Computed values

compound & space group & system & method & remark & result \\
\hline
alpha-Al2O3 & R-3c & Cl on O's site next to F on O's site, in its lowest form at each charge & DFT-HSE06 & not checked against measurements & formation energy change ΔE_form of the defect in charge state 0 for a -1.5% hydrostatic change in cell volume 451 meV; formation energy change ΔE_form of the defect in charge state 0 for a +1.5% hydrostatic change in cell volume -449 meV; formation enthalpy change of the defect in charge state 0 with -2% equibiaxial strain in the (001) plane 1085 meV; formation enthalpy change of the defect in charge state 0 with +2% equibiaxial strain in the (001) plane -1126 meV; change in defect formation energy at -1% strain under uniaxial stress along [100] for charge state 0, most favorable orientation 128 meV; change in defect formation energy at +1% strain under uniaxial stress along [100] for charge state 0, most favorable orientation -268 meV \\
hafnon (HfSiO4) & - & La–Y defect pair (La_Hf–Y_Hf), most stable configuration of each charge state & DFT-HSE06 & the supercell may bias an open shell's anisotropy; not checked against measurements & E_f(strained) − E_f(unstrained) for q = +1 at EF = E_VBM, hydrostatic ΔV/V0 = -1.5% 595 meV; E_f(strained) − E_f(unstrained) for q = +1 at EF = E_VBM, hydrostatic ΔV/V0 = +1.5% -588 meV; change in defect formation energy at -2% biaxial strain in the (001) plane for charge state +1, with the Fermi level at the VBM 964 meV; change in defect formation energy at +2% biaxial strain in the (001) plane for charge state +1, with the Fermi level at the VBM -876 meV; formation energy at -1% strain under [100] uniaxial stress relative to the unstrained crystal, charge state +1, energetically most favourable orientation, Fermi level at the valence band maximum 200 meV; formation energy at +1% strain under [100] uniaxial stress relative to the unstrained crystal, charge state +1, energetically most favourable orientation, Fermi level at the valence band maximum -242 meV \\